[DFT (PBE)] OsSi (space group Pm-3m, #221): ΔE_f = -0.33 eV atom⁻¹ [lab value: OsSi (P213): formation enthalpy = -65.2 kJ/mol (298 K)]